formula & space group & system & method & remark & electron work function [eV] \\
\hline
AuCu$_3$ & Pmmm & (110) slab, 4.3 Å slab & DFT (r2SCAN) & - & 4.98 \\
Rh$_2$Ga$_2$Ge & P-3m1 & (10-10) slab, 7.2 Å slab & r²SCAN+D3(BJ)-ATM & - & 4.61 \\
Hf$_2$TiSe$_2$Te$_4$ & - & isolated sheet & WC & - & 5.05 \\
SrCuPtGe2 & I-4m2 & (100) surface, 10.7 Å film & DFT-PBEsol & - & 3.86 \\
Sr2Au3Ga6 & P-62m & (10-10) surface, 6.8 Å film & AM05 & - & 2.90 \\
Nb$_2$TiSe$_6$ & - & selenium-site chlorine (next to 1 Nb and 2 Ti) in a sheet, site fraction 1/18 & vdW-DF-C09 & - & 5.26 \\
Hf$_2$Zr$_2$N$_3$ & C2/m & (110) slab, 9.2 Å slab & rev-vdW-DF2 & - & 3.52 \\
Mg$_3$Zn$_2$ & Immm & (100) slab, 8.8 Å slab & HSE03 & - & 4.00 \\
PbSe$_2$ & I4/mcm & (100) slab, 9.6 Å slab & r²SCAN+rVV10 & - & 4.74 \\
YRhGa & Pnma & (010) slab, 8.5 Å slab & SG4 & - & 3.66 \\
AuSnBi & F-43m & (110) slab, 4.8 Å slab & DFT (r2SCAN) & - & 4.25 \\
Sc$_2$Au$_4$ZnGa & R-3m & (11-20) slab, 9.2 Å slab & HISS & - & 4.29 \\
Cu$_2$ZrS$_3$ & - & sulfur-site arsenic (next to 2 Cu and 2 Zr) in a sheet, site fraction 1/18 & DFT (r2SCAN) & doubtful & 5.72 \\
TiV$_2$ & - & (10-10) thin film, thickness ≈ 13 Å, Ta substituted for the outermost V & SOGGA & - & 4.00 \\
CrMn2Ni & Fm-3m & (110) surface, 4.0 Å film & DFT-PBEsol & doubtful & 4.73 \\
Ta$_6$Cr$_5$Mn & Immm & (001) slab, 19.4 Å slab & rMS-RPBEl & - & 4.56 \\
VPt$_4$ & I4/m & (110) slab, 8.7 Å slab & DFT (r2SCAN) & - & 5.04 \\
LaAgPb & - & (11-20) thin film, thickness ≈ 7 Å, Mg substituted for the outermost Ag & DFT (r2SCAN) & - & 3.54 \\
Ca$_2$Zn$_3$In & Cm & (010) slab, 9.1 Å slab & hybrid DFT (HSE06) & - & 3.59 \\
LaYAu$_4$ & P4/mmm & (101) slab, 10.4 Å slab & DFT (r2SCAN) & - & 4.27 \\
BaMg$_2$AuSi & I4mm & (100) slab, 9.1 Å slab & rMS-RPBEl & - & 2.97 \\
V$_2$Pt$_3$Zn & P4/mmm & (110) slab, 3.8 Å slab & DFT-PBEsol & - & 4.89 \\
V$_2$WB$_6$ & P6/mmm & (10-10) slab, 13.6 Å slab & DFT (r2SCAN) & - & 5.31 \\
CoCuSn$_4$ & P4/mmm & (101) slab, 14.4 Å slab & DFT (r2SCAN) & doubtful: the cells may be in different spin or electronic states, so their differences needn't come from the stated change & 4.37 \\
YSc2Pd4Zn & R-3m & (11-20) surface, 4.6 Å film & DFT (r2SCAN) & - & 3.43 \\
CoNiAs & P-62m & (10-10) surface, 20.8 Å film & hybrid DFT (HSE06) & - & 4.87 \\
Hf$_2$ZrTaSi$_2$ & Fmm2 & (110) slab, 6.7 Å slab & hybrid DFT (HSE06) & - & 3.43 \\
Ca2Ir2Ni & Immm & (100) surface, 6.5 Å film & DFT-PBEsol & - & 3.60 \\
BaHg$_2$ & Imma & (110) slab, 6.5 Å slab & WC & - & 1.53 \\
TiTaZnC & R3m & (11-20) slab, 4.6 Å slab & hybrid DFT (HSE06) & - & 3.59 \\
IrPtGe2 & P21/m & (010) surface, 3.7 Å film & r²SCAN+SOC & - & 4.90 \\
V$_{10}$Mn & C2/m & (001) slab, 4.9 Å slab & DFT-PBEsol & - & 3.98 \\